{"formula": "BaZrF6", "sg": "Cmme", "case": "(110) surface, 9.5 Å film", "xc": "HSE06", "theoretical smallest direct gap [eV]": 8.612}
{"formula": "Si3Ge2Sn", "sg": "Pm", "xc": "r2SCAN", "lattice constant a [Å]": 6.985, "lattice constant b [Å]": 4.032, "lattice constant c [Å]": 9.902}
{"formula": "hexagonal close-packed nickel", "case": "substitutional Fe impurity (FeNi), 1 in 36", "xc": "r2SCAN", "density of states within about 0.4 eV of the Fermi level [states/eV per atom]": 1.334, "spin polarisation near the Fermi level [%]": -77.12, "net spin moment of the cell [μB]": 26.46, "largest spin moment on one atom [μB]": 3.125}
{"formula": "HfTiMoSi6", "sg": "#3", "xc": "r2SCAN", "lattice constant a [Å]": 4.755, "lattice constant b [Å]": 6.569, "lattice constant c [Å]": 4.759}
{"formula": "Cu5Zn4In", "sg": "#123", "xc": "HSE06", "theoretical band gap [eV]": 0.00}
{"formula": "Co6BSn2", "sg": "#225", "case": "(111) slab, 4.3 Å film", "xc": "r2SCAN", "theoretical band gap [eV]": 0.00}
{"formula": "Pd8Al15Co", "sg": "#216", "xc": "PBEsol", "density of states within about 0.4 eV of the Fermi level [states/eV per atom]": 0.454, "spin polarisation near the Fermi level [%]": -11.97, "largest spin moment on one atom [μB]": 0.964}
{"formula": "MgLa2GeO6", "sg": "#148", "case": "Y substitutional on La (YLa), 1 in 8", "xc": "r2SCAN", "lattice constant a [Å]": 5.512, "lattice constant c [Å]": 13.29, "mean distance from the doped site to its 3 nearest neighbours [Å]": 2.322, "change in volume per atom [%]": -0.608}
{"formula": "V3CrMn", "sg": "#63", "case": "(001) slab, 8.1 Å film", "xc": "r²SCAN-L", "density of states within about 0.2 eV of the Fermi level [states/eV per atom]": 0.912}
{"formula": "ZnCd4Se2S3", "sg": "#5", "xc": "HSE06", "formation energy [eV/atom]": -0.77}
{"formula": "ScRuGa5", "sg": "#123", "case": "neutral Ga-on-Sc antisite defect (GaSc), 28-atom cell", "xc": "HISS", "density of states within about 0.4 eV of the Fermi level [states/eV per atom]": 0.351}
{"formula": "Cs3Li3As2", "sg": "#166", "case": "Te substitutional on As (TeAs), 1 in 8", "xc": "HSE06", "theoretical widest gap near the Fermi level [eV]": 1.640, "theoretical gap between filled and empty levels [eV]": 0.000}